RPBE gives S substituting for Sc at the Σ11 (113)[1-10] symmetric tilt grain boundary in L12 Al3Sc (GB solute coverage = 0.9 atoms nm⁻²) (remark: not checked against measurements) a segregation energy from the same sort of site in bulk Al3Sc (negative if bound) (most stable site) of -1.43 eV.

optB88-vdW//rev-vdW-DF2 predicts that HMe-amd adsorbed on Ni-terminated δ-Ni2Si(100) (axes b < a < c) (HMe-amd: N,N'-dimethylacetamidine) (remark: the same calculation in rev-vdW-DF2 missed its lab check) has an adsorption energy (negative if bound) of -2.01 eV and a formation energy (against CH4(g), NH3(g) and H2(g)) of 2.48 eV.

HSE06 at r2SCAN's lattice gives C on O's site next to N on O's site in α-Al2O3 (space group R-3c) (charge -1, C1 symmetry, local vibrational mode: the only one) (remark: its lab check passed, but had no case like this) a harmonic wavenumber of 994 cm-1.

r2SCAN-D4//ωB97X-D3(BJ) gives gaseous [CuCl]2 (name: copper monochloride dimer) (remark: not checked against measurements) an adiabatic ionization energy of 8.32 eV, a vertical electron affinity of 1.07 eV, an adiabatic electron affinity (the anion is rearranged) of 2.00 eV and an anion vertical detachment energy (the anion is rearranged) of 2.52 eV.

transition-state theory on rev-vdW-DF2//r2SCAN+rVV10 gives (tert-butylimido)tris(dimethylamido)tantalum adsorbed on a full inhibitor layer of aniline (bound by aniline → C6H6N* + ½ H2; 1.9 per nm²), less one molecule per cell, on clean Ru(0001) (1.57 nm² slab cell, gas phase at 10 Pa) (remark: not checked against measurements; with estimated vibrations) a log10 of the equilibrium fractional coverage by the intact molecule, ignoring reactions (250 °C) of 0.0.

LAK ΔSCF on r2SCAN geometries predicts that a Zn atom (with a share of the trapped electrons; neighbours O at 1.98, 1.99 and 2.05 Å; nearest metal Ga at 2.51 Å; 1.45 Å from the defect) at an O vacancy (charge 0; the missing O was bonded to 2 Ga and 1 Zn; nearest metals Ga at 1.4 Å, Zn at 1.4 Å, Ga at 2.1 Å, Zn at 3.5 Å and Zn at 3.6 Å) in amorphous InGaZnO4 (cooled at 3 K/ps) (remark: not checked against measurements; a learned potential made the glass) has a core-level Zn 2p binding-energy shift (relative to its element's mean in the defect-free film) of -0.47 eV.

PBEsol ΔSCF on r2SCAN+rVV10 geometries predicts that a surface Si atom (bonded to 2 Co, and to N of the adsorbate; 0.1 Å above the adsorbate-free surface's top heavy atom; one of 2 alike) beside adsorbed atomic N on bare CoSi2(111), ending in a Si-Co-Si trilayer (coverage 0.91 per nm²) (remark: its lab check passed, but had no case like this; a bond of the surface opens) has a core-level Si 2p3/2 binding energy (from the Fermi level, calibrated to one measured line) of 99.57 eV and a core-level Si 2p3/2 binding-energy shift (relative to the substrate's own line) of -0.01 eV.

PBE0-D3(BJ)//ωB97X-D3(BJ) predicts that the gas-phase dissociative electron attachment e⁻ + AlCl(NEt2) → AlCl + NEt2⁻ (remark: not checked against measurements) has a thermochemical threshold energy at 0 K of 1.30 eV.

harmonic transition-state theory on r2SCAN+rVV10//rev-vdW-DF2 predicts that the reaction Al(CH3CH(CH2)CH3)2(CH3O)* → Al(CH3CH(CH2)CH3)2* + CH3O* on Al-terminated Al3Ta(110) (remark: the same calculation in rev-vdW-DF2 missed its lab check on barriers) has a log10 of the backward rate constant in s⁻¹ (300 °C, per site at unit coverages) of 10.1 and a log10 of the reaction probability per collision from the gas (300 °C) of 0.0.

r2SCAN+rVV10 predicts that the reaction Hf(NMe2)4 → HfC8H24N4(H)* (in which the surface's O-H bond parts, with what it took from the surface in brackets; Hf(NMe2)4 = tetrakis(dimethylamido)hafnium) at a full inhibitor layer of trimethoxy(phenyl)silane (bound by SiPh(OMe)3 + H* → SiC8H11O2* + CH4O; 2.5 per nm²), less one molecule per cell, on amorphous HfO2 with 6.7 OH per nm² (1.19 nm² cell) (remark: not checked against measurements; one patch of a glass that a learned potential made; the reference layer relaxed to a lower form) has a transition-state energy (relative to the separated reactants) of -0.56 eV, an activation barrier (from the adsorbed state) of 0.42 eV and a shift of the transition-state energy by the inhibitor (inhibited less uninhibited surface, each at its best site) of 1.90 eV.

harmonic transition-state theory on RPBE//rev-vdW-DF2 predicts that the reaction H2* → 2 H* on Mo/Si-terminated tetragonal MoSi2(110) has a log10 of the forward rate constant in s⁻¹ (200 °C) of 10.5, a log10 of the forward rate constant in s⁻¹ (300 °C) of 10.9, a log10 of the forward rate constant in s⁻¹ (400 °C) of 11.2, a log10 of the backward rate constant in s⁻¹ (300 °C, per site at unit coverages) of 11.6 and a log10 of the reaction probability per collision from the gas (300 °C) of -0.8.

ωB97M-V//ωB97X-D3(BJ) gives the gas-phase abstraction reaction of NbF5 with SiCl3 to give NbF4 and SiCl3F (remark: this method missed its lab check on activation energies) an activation enthalpy at 298 K (from separated reactants, doublet path) of 6.5 kJ/mol.

DLPNO-CCSD(T)/CBS//B3LYP-D4 plus ωB97M-V/SMD solvation with no outer waters predicts that [Au(H2O)2]⁺(aq) + C3H4N2(aq) ⇌ [Au(C3H4N2)(H2O)]⁺(aq) + H2O (ligand, in any protonation state: pyrazole) (remark: the same calculation in ωB97M-V/SMD missed its lab check; the method's mean absolute error on like measurements is 9.5 log units) has a log10 of the binding constant at 25 °C of 12.2.

r2SCAN with HSE06 band edges predicts that an interstitial nitrogen atom (N_i) in hafnium zirconate (space group P2_1) (atomically ordered alloy) (remark: a lower state may be missing; a further charge may be stable) has a highest stable charge of 3 e and a lowest stable charge of -3 e.

harmonic transition-state theory on RPBE//rev-vdW-DF2 predicts that the reaction Mo((CH3)3CNH2)((CH3)3CN)(NH2)* → Mo((CH3)3CN)(NH2)* + (CH3)3CNH2* on Mo/N-terminated β-Mo2N(001) (remark: the saddle is mainly another motion than the bond's breaking) has a log10 of the forward rate constant in s⁻¹ (200 °C) of 10.1, a log10 of the forward rate constant in s⁻¹ (300 °C) of 10.8 and a log10 of the forward rate constant in s⁻¹ (400 °C) of 11.4.

r2SCAN-D4//ωB97X-D3(BJ) gives the gas-phase dissociative ionization e⁻ + NbO(NH2)2 → NbO(NH2) + NH2⁺ + 2 e⁻ (remark: not checked against measurements) a thermochemical threshold energy at 0 K of 15.48 eV.